We ran r2SCAN+rVV10 shifted to the HSE06 gap on tetragonal ReNaO2F4 in #113 and found that its refractive index n (λ → ∞) is 1.72, its ε_inf is 2.94, its refractive index n (λ = 589 nm) is 1.75, its zero-frequency electronic birefringence Δn(0) is 0.021, its birefringence Δn at 589 nm is 0.025 and its Abbe number is 31.
We ran r2SCAN meta-GGA on monoclinic Ga8PtPd2 in #12 and found that its reflectance at 450 nm is 63 %, its reflectance at 550 nm is 65 %, its reflectance at 633 nm is 68 % and its reflectance at 650 nm is 68 %.
When trigonal NpFr2F6 in #164 is calculated with r2SCAN shifted to the HSE06 gap, the E_onset (direct absorption, α = 1/μm) is 7.57 eV, the calculated offset of the absorption onset above the band gap is 3.42 eV, the E_onset (direct absorption, α = 10/μm) is 8.01 eV, the absorption coefficient at 589 nm from direct transitions is 0.00 per μm and the ideal PCE at 0.5 μm absorber thickness (direct transitions only) is 0.0 %.
When monoclinic Sn2GaSr in #15 is calculated with r2SCAN meta-GGA, the number of electrons in occupied 4s states per Ga atom is 1.2, the occupied Ga 4s band center relative to the Fermi level is -6.28 eV, the number of electrons in occupied 4p states per Ga atom is 2.3, the occupied Ga 4p band center relative to the Fermi level is -3.16 eV, the number of electrons in occupied 5s states per Sn atom is 1.5 and the occupied Sn 5s band center relative to the Fermi level is -6.89 eV.
When Hf3Fe4As4 in Pm is calculated with r2SCAN meta-GGA, the Hf 5d partial density of states at the Fermi level per eV per Hf atom is 0.32, the Fe 3d partial density of states at the Fermi level per eV per Fe atom is 0.39, the As 4s partial density of states at the Fermi level per eV per As atom is 0.007 and the As 4p partial density of states at the Fermi level per eV per As atom is 0.067.
When tetragonal FeCdK2F6 in #139 is calculated with r2SCAN+U, the mh* (ab plane) is 37 m_e.
We ran r2SCAN meta-GGA on hexagonal Co3HfB2 in #191 and found that its mean atoms-in-molecules (AIM) charge on Hf is 1.81 e, its mean atoms-in-molecules (AIM) charge on Co is -0.30 e and its mean atoms-in-molecules (AIM) charge on B is -0.45 e.
We ran r2SCAN meta-GGA on orthorhombic Th2LaLiN4 in #63 and found that its shear modulus of elasticity is 47.5 GPa, its Young modulus is 126 GPa, its Poisson's ratio σ is 0.33, its theoretical density is 8.59 g/cm3, its B is 124 GPa and its universal elastic anisotropy index is 4.0.